Computed values

optB88-vdW//rev-vdW-DF2 run on the reaction BH2N(C(CH3)(NCH(CH3)2))(CH(CH3)2)* → BHN(C(CH3)(NCH(CH3)2))(CH(CH3)2)* + H* on Cu(111) (remark: the same calculation in rev-vdW-DF2 missed its lab check; a lower, chelated state may have been missed) finished: activation energy from the adsorbed reactant = 0.69 eV
DD-PBE0 on HSE06 geometries run on monoclinic HfO2 [P21/c], S on O's site next to W on Hf's site, charge +1, spin 1/2, on the O site with 4 Hf at a mean 2.20 Å, about C1 symmetry, nucleus: W with 6 O at 1.86 to 2.37 Å and 1 S at 2.27 Å, part of the defect and with the most spin (remark: transition-metal guests' couplings missed their lab check; the orbital term is left out, and may be large; the isotropic part lacks core polarization) finished: axial hyperfine parameter b for ¹⁸³W (with A∥ = a + 2b) = 34.0 MHz
PBE0-D3(BJ)/SMD//B3LYP-D4 with 12 explicit outer waters run on aqueous deprotonation step [Sb(HO2)(OH)5]⁻ → [Sb(O2)(OH)5]²⁻ + H⁺, ligand, in any protonation state: peroxide (remark: the same calculation in ωB97M-V/SMD missed its lab check; the method's mean absolute error on like measurements is 2.2 log units) finished: acid dissociation exponent at 25 °C = 12.5
r2SCAN+rVV10 run on free-standing β-Ga2O3 (001) slab (C2/m phase) with 6 cation layers, Miller indices referred to a 12.2 × 3.0 × 5.8 Å cell, under -2% biaxial strain, clean surfaces (remark: not checked against measurements) finished: average bond length d_avg of surface O coordinated to 4 metal atoms = 2.05 Å, average Bader charge of 4-fold coordinated surface O = -1.30 e
PBE0-D3(BJ) on r2SCAN+rVV10 geometries run on densified form of amorphous SiO2, reaction Si-O + HCl → Si-Cl + H-O of one molecule with one Si-O bond, attack at the Si of one SiO4 unit, 1.62 Å bond taken as typical, leaving O shared by 2 Si with a bridging angle of 137° (remark: barely checked against measurements; the glass is a bond-switching model; probably about 0.2 eV too low, to judge by coupled cluster on molecules; the highest of 2 saddles) finished: transition-state energy relative to the gas-phase molecule and pristine glass = 2.62 eV, reaction barrier measured from the molecule's most stable state beside the bond = 1.16 eV
optB88-vdW//rev-vdW-DF2 run on the reaction SiH4* → SiH3* + H* on Si-terminated TaSi2(10-12) precovered with 17.7 Ta per nm², 1.53 nm² cell (remark: the same calculation in rev-vdW-DF2 missed its lab check on clean surfaces' barriers; an adsorbed state may be short-lived; it may split as it lands; the layer has a lower arrangement that the search missed) finished: activation energy from the adsorbed reactant = 0.14 eV
r2SCAN+rVV10 run on wurtzite Zn0.67Mg0.33O doped with Li on 4.17% of cation sites and charge-compensated by vacancies on 2.08% of the O sites, relaxed lattice parameters and positions (zero stress), one Zn30Mg16Li2O47 SQS, no configurational averaging finished: average internal parameter u = 0.3861
HISS run on an As vacancy near the interface of pseudomorphic In0.5Ga0.5As on InP(001), 3.7 Å into the In0.5Ga0.5As from interface 1, at a site bonded to 2 Ga + 2 In (remark: one site in one model; not converged with the cell's size; the same calculation in HSE06 missed its lab check) finished: effective correlation energy U_eff at charge state 0 = -0.06 eV, effective correlation energy U_eff at charge state -1 = 0.50 eV
DD-PBE0 on HSE06 geometries run on 4H-SiC [P63mc], B on C's site next to P on C's site, 4H polytype, charge +1, spin 1/2, on the quasi-cubic site of C and the quasi-cubic site of C, about C1 symmetry, nucleus: Si with 3 C at 1.87 to 1.88 Å and 1 B at 2.01 Å, 2.01 Å from the atom with the most spin (remark: the isotropic part lacks core polarization) finished: isotropic hyperfine interaction with the ²⁹Si nucleus = -34.5 MHz, silicon-29 dipolar hyperfine coupling constant (A∥ − A_iso)/2 = -21.3 MHz
r2SCAN meta-GGA run on 2H-aluminium nitride, defect pair of Si substituting for Al and Hf substituting for Al, charge-state-specific ground-state geometry (remark: its two charges lie on unlike sites or axes; not checked against measurements) finished: charge-state transition level (0/-) referenced to the VBM = 4.32 eV, linear pressure coefficient of ε(0/-1) − E_VBM = 26 meV/GPa, pressure coefficient of the energy separation from the (0/-1) level up to the CBM = 16 meV/GPa
DD-r2SCAN run on alpha-aluminium oxide, defect pair of N substituting for O and Mg substituting for Al, charge-state-specific ground-state geometry (remark: the supercell may bias an open shell's anisotropy; not checked against measurements) finished: algebraically smallest eigenvalue of Pij, the elastic dipole tensor, in the -1 charge state with EF at the valence-band edge (positive if the crystal expands) = 4.6 eV, elastic dipole tensor, middle principal component, q = -1, EF at VBM, positive if the defect expands the lattice = 15.6 eV, largest principal value of the elastic dipole tensor in charge state -1 with the Fermi level at the VBM (positive for lattice expansion) = 16.4 eV
r2SCAN meta-GGA run on amorphous mixed oxide of indium, gallium and zinc in the atomic proportions 3:2:1, Ga atom (bonded to 4 O; 3.02 Å from the defect) at interstitial H (charge -1; as H on metal; nearest metals In at 1.8 Å, In at 2.2 Å, Ga at 3.0 Å, Zn at 3.6 Å and In at 3.7 Å) (remark: not checked against measurements; a learned potential made the glass; usually not the lowest form at this charge; includes a lasting rearrangement of the glass; without the cell's charged background, about 0.2 eV higher per unit of positive charge; with the core hole its sign may differ) finished: Ga 1s XPS binding energy shift (initial-state approximation) referenced to the mean of all Ga sites in the defect-free film = 0.49 eV, Ga 1s binding energy shift in the initial-state approximation, relative to the same atom without the defect = 0.29 eV